V2WGe6 [C222] by DFT-PBE → DOS near EF (about ±0.2 eV) 0.511 states/eV per atom
AgInSn [Cm] by DFT-PBE → DOS near EF (about ±0.2 eV) 0.431 states/eV per atom
δ′-LiAl3(111) surface, t_film = 6.9 Å by LDA (VWN) (remark: doubtful) → DOS near EF (about ±0.2 eV) 0.550 states/eV per atom
AlBAs2 [C2/m] by DFT-PBE → DOS near EF (about ±0.2 eV) 0.108 states/eV per atom
YAuGe [P63mc], (11-20) surface, 8.9 Å film by DFT-PBE (remark: doubtful) → DOS near EF (about ±0.2 eV) 0.281 states/eV per atom
rock-salt lanthanum monotelluride(110) surface [Fm-3m], t_film = 13.6 Å by rVV10 (remark: doubtful) → DOS near EF (about ±0.2 eV) 0.741 states/eV per atom
CdAg(11-20) surface [P-6m2], t_film = 10.5 Å by DFT-PBEsol (remark: doubtful) → DOS near EF (about ±0.2 eV) 0.341 states/eV per atom
TiAl4 [C2/m], (100) surface, 10.9 Å film by DFT (LDA) → DOS near EF (about ±0.2 eV) 0.509 states/eV per atom